Computed values

compound; case; functional; remark; result
c-CCCCHCH/Ru(10-15); -; rev-vdW-DF2; -; "minimum adsorbate–surface C–Ru distance 2.02 angstrom; maximum C–C bond distance in the adsorbate 1.52 angstrom; d(C–H) in the adsorbate 1.09 angstrom"
clean Cu(111); butylsilane adsorbed, 0.88 nm² supercell; RPBE//r2SCAN+rVV10; not checked against measurements; adsorption energy for molecular (undissociated) adsorption, negative if favorable 0.77 eV